First-principles data

| compound | symmetry | system | method | remark | result | measured |
|---|---|---|---|---|---|---|
| orthorhombic Sc$_{3}$SbTe | No. 62 | - | DFT (PBEsol) | - | shear modulus 43 GPa; Young's modulus 110 GPa | - |
| orthorhombic CsZr$_{12}$Si$_{12}$Te$_{8}$Se$_{4}$Br | No. 65 | - | r2SCAN+rVV10 | - | volume 22.3 Å³/atom | - |
| monoclinic TiSi$_{39}$C$_{40}$ | No. 6 | - | OFR2 | - | volume 10.5 Å³/atom | - |
| alpha-tetraphosphorus heptasulfide | - | - | r2SCAN+rVV10 | - | bulk modulus 12 GPa | - |
| trigonal TlPa$_{3}$O$_{8}$ | No. 164 | - | r2SCAN+rVV10 | - | formation energy -3.51 eV/atom | - |
| Zn3BN3 | P63/m | - | DD-r2SCANH with spin-orbit coupling | - | excess of the least direct gap over the band gap by DD-r2SCANH 0.65 eV | - |
| orthorhombic Y$_{2}$ScNbO$_{7}$ | No. 74 | - | r2SCAN meta-GGA | - | formation energy -3.60 eV/atom | - |
| tetragonal Zn$_{15}$PtTe$_{16}$ | No. 121 | (1 1 0) slab | r2SCAN meta-GGA | on the Zn3PtTe4 side of (110), nearest to Pt | barrier to splitting gaseous H2 in r2SCAN 0.23 eV; transition-state energy for splitting H2 in r2SCAN 0.23 eV | - |
| Ba3PtO4 | P-1 | - | r2SCAN meta-GGA | - | bulk modulus 92 GPa | - |
| trigonal Ni$_{2}$SnBr$_{6}$ | No. 163 | - | r2SCAN+rVV10 | - | formation energy -0.66 eV/atom | - |
| orthorhombic IrSiTe | No. 61 | - | r2SCAN meta-GGA | - | density 10.04 g/cm³; energy above competing phases -37 meV/atom; cohesive energy 5.24 eV/atom | - |
| cubic Mg$_{4}$Rh$_{7}$As$_{6}$ | No. 229 | (1 1 1) slab | r2SCAN meta-GGA | - | surface energy 1.15 J/m2 | - |
| tetragonal Ti$_{7}$Ta$_{5}$Pd$_{16}$ | No. 123 | - | r2SCAN meta-GGA | - | bulk modulus 185 GPa | - |
| cubic aluminium nitride | No. 216 | - | r2SCAN meta-GGA | - | bulk modulus 210 GPa | AlN (wurtzite, P63mc): bulk modulus 210 GPa (300 K, adiabatic, derived from single-crystal stiffnesses) |
| cubic Ba$_{2}$CeOsO$_{6}$ | No. 225 | (0 1 0) slab, on: cation | r2SCAN meta-GGA | with the H2O split | adsorption energy of H2O on a metal or metalloid ion -2.84 eV | - |
| cubic Ta$_{3}$RhGe$_{2}$C | No. 227 | - | DFT (PBEsol) | - | volume 14.1 Å³/atom | - |